Calculated properties

[PBEsol on HSE06 geometries] beta-Ga2O3 (C2/m), In on Ga's site next to a vacancy of O, charge +1, spin 1/2, on the Ga site with 4 O at a mean 1.84 Å and the O site with 3 Ga at a mean 1.91 Å, about Cs symmetry, nucleus: Ga with 4 O at 1.82 to 1.92 Å, 5.6 Å from the atom with the most spin (remark: this charge is never the stable one): ⁶⁹Ga quadrupolar coupling constant CQ = 23.3 MHz, Voronoi spin population of the atom = 0.004 electrons
[DD-PBE0 on HSE06 geometries] wurtzite GaN (P63mc), interstitial Au, charge +2, spin 1/2, about Cs symmetry, nucleus: Ga with 4 N at 1.95 to 1.98 Å, 2.75 Å from the atom with the most spin (remark: the sign means little, as η is near 1): ⁶⁹Ga quadrupolar coupling constant CQ = 8.90 MHz